Computed values

Q: What does LDA on r2SCAN+rVV10 geometries give for a freestanding Hf0.5Zr0.5O2 membrane with (111) faces and 10 cation layers, derived from the polar oIII polymorph (Pca2_1) (polar axis c, Hf and Zr in alternate planes, bare) (remark: not checked against measurements; includes the effect of the field from its faces' net charge)?
A: The surface excess energy per unit area relative to the parent crystal, averaged over both sides is 1.744 J m⁻² and the energy with respect to the bulk monoclinic (P21/c) phase is 290.4 meV per cation.

Q: What does LAK with a full core hole on r2SCAN geometries give for an O atom (neighbours In at 2.12 Å (which has 6 O), In at 2.15 Å (3 O), In at 2.19 Å (6 O); 3.67 Å from the defect) at an O vacancy (charge 0; the missing O was bonded to 4 In; nearest metals In at 1.8 Å, In at 2.1 Å, In at 2.3 Å, In at 2.7 Å and Ga at 3.7 Å) in amorphous In-Ga oxide (In:Ga = 2:1) (1 eV broadening, energy scale calibrated to ZnO's measured peak) (remark: not checked against measurements; a learned potential made the glass)?
A: The peak absorption cross section at the oxygen K edge (1st peak out of 3) is 0.90 Mb, the σ_peak (O K-edge, 2nd of 3 peaks) is 0.71 Mb and the O K-edge XANES peak cross-section (peak 3 of 3) is 0.42 Mb.

Task: estimate the DD-PBE0 on HSE06 geometries result for the nitrogen–nitrogen complex (N_O–N_O) in hafnon (HfSiO4) (charge +1, spin 1/2, about C1 symmetry, nucleus: Si with 3 O at 1.60 to 1.61 Å and 1 N at 1.78 Å, 1.78 Å from the atom with the most spin) (remark: a lower, rearranged state exists; the isotropic part lacks core polarization).
Answer: ²⁹Si a_iso 22.4 MHz and axial spin-dipolar term b of the ²⁹Si A-tensor (A∥ = a_iso + 2b) -0.69 MHz

Q: What does r2SCAN+rVV10 give for zinc and zirconium co-doped AlN, hexagonal BN-like polymorph with planarity enforced, 16.7% and 16.7% of cation sites respectively (clamped to the wurtzite phase's (0001) plane at 0% biaxial strain, one quasi-random Al32Zn8Zr8N48 cell)?
A: The effective coordination number around N is 3.4 and the average length of bonds to N is 1.879 angstrom.

Q: What does r2SCAN with HSE06 band edges give for interstitial Si in MgZn3Se4 (space group P-43m) (an ordered alloy, in the growth that favours it most, with chemical potentials relative to the elements of 0 eV for Si) (remark: a lower state may be missing; not checked against measurements)?
A: The defect formation energy ΔH_D,q (q = +2, E_F = E_V) is 0.86 eV, the defect formation energy ΔH_D,q (q = +1, E_F = E_V) is 2.23 eV, the defect formation energy ΔH_D,q (q = 0, E_F = E_V) is 3.85 eV, the defect formation energy ΔH_D,q (q = -1, E_F = E_V) is 6.46 eV, the defect formation energy ΔH_D,q (q = -2, E_F = E_V) is 9.34 eV and the defect formation energy at mid-gap is 3.50 eV.

Task: estimate the r2SCAN+rVV10 result for one triplet O2 molecule in MgAl2O4 (amorphous) (at one cell's bottleneck, in a ring of 4 Al, 1 Mg and 5 O atoms, centred 1.93 Å from the nearest atom of the undisturbed glass, closest contact O to Al 2.22 Å) (remark: not checked against measurements; a learned potential made the glass; bonds of the glass change; the search can miss sites where the gas takes an electron or reacts; for the intact gas, which may also react with the glass; the gas is partly an ion, which semilocal DFT favours; some of the gas's spin passes to the glass; one of the path's saddles is unconfirmed, so the barrier may be too low; a lower path may be missing).
Answer: gas permeation barrier, taken as the maximum insertion energy along the easiest path through the glass with respect to the free gas 4.25 eV, diffusion energy barrier ΔE_diff (top of the easiest pathway through the glass, with the lowest-energy site as zero) 3.09 eV and zero-point energy (ZPE) correction to the energy barrier for permeation 0.05 eV

Q: What does PBEsol on HSE06 geometries give for the magnesium–scandium complex (Mg_Al–Sc_Al) in AlN (charge 0, spin 1/2, about Cs symmetry, nucleus: Al with 4 N at 1.87 to 1.90 Å, 1.9 Å from the atom with the most spin) (remark: the isotropic part lacks core polarization)?
A: The isotropic ²⁷Al HFCC is -15.4 MHz and the ²⁷Al dipolar hyperfine coupling b (A_∥ = a_iso + 2b) is 0.46 MHz.

Q: What does PBE0-D3(BJ)/SMD//B3LYP-D4 give for F⁻-induced Sn–N scission under aqueous conditions in the SnF3-NHSn(OH)3 cluster model of an oxidized tin nitride surface (3 further explicit waters, etchant at 1 mol/L, a path on which the metal first binds the new group) (remark: this method missed its lab check; a lower path may exist; the metal has fewer neighbors than in many solids, so may react far more easily than its film; the metal may hold too few waters; ωB97M-V's barriers on metals are below measured ones; forms with a further bridge, which can be much lower, were left out)?
A: The Gibbs energy of activation at 25 °C taken as the largest increase from the reactants or any preceding minimum is 111.5 kJ/mol and the common logarithm of the transition-state theory (TST) rate per bond per second in 1 molar etchant at 25 °C is -6.7.

Task: estimate the r2SCAN+rVV10 result for the ligand transfer F* + BCl3 → Cl* + BFCl2, which hands Cl to a top In atom (originally bonded to 6 F) on InF3(01-12) (1.17 nm² cell) (remark: not checked against measurements).
Answer: lowest bound-state energy found, referenced to the separated reactants -2.17 eV and reaction energy from the most stable bound state found to the separated products 1.25 eV

Q: What does r2SCAN ΔSCF on r2SCAN+rVV10 geometries give for a surface Hf atom (bonded to 6 O, and to Cl of the adsorbate; 1.1 Å below the adsorbate-free surface's top heavy atom) beside intact adsorbed HfCl4 on bare monoclinic HfO2(001) (coverage 0.95 per nm²) (remark: its lab check passed, but had no case like this; the surface is metastable, as it has a lower form; partly dissociated, with a bond stretched by over 18%; its calibration, in a metal, may not carry over; a bond of the surface opens; less sure for a transition metal in a compound)?
A: The Hf 4f7/2 core-level binding energy (CLBE, from the surface's pre-adsorption vacuum level, aligned to one measured peak) is 22.27 eV.

Q: What does harmonic transition-state theory on optB88-vdW//rev-vdW-DF2 give for the surface reaction Ni(C2H5)Cl_ads + H_ads → NiCl_ads + C2H6_ads on Al-terminated NiAl(100) (remark: the same calculation in rev-vdW-DF2 missed its lab check on barriers)?
A: The log₁₀(k_1/s⁻¹), forward step, per site with θ = 1 for each adsorbed reactant, T = 200 °C is 1.7, the log₁₀(k_1/s⁻¹), forward step, per site with θ = 1 for each adsorbed reactant, T = 300 °C is 3.7, the log₁₀(k_1/s⁻¹), forward step, per site with θ = 1 for each adsorbed reactant, T = 400 °C is 5.2 and the log10(k_rev/s⁻¹) at 300 °C, per site at unit coverages is 6.4.

Task: estimate the rev-vdW-DF2 result for an antiparallel bilayer of GaSe-type AlSe on GaSe in AbbA BaaB stacking (sites lettered from the bottom, anions in capitals, strained to a common lattice) (remark: not checked against measurements; sensitive to the choice of valence shells).
Answer: interlayer distance between facing atomic planes 3.270 angstrom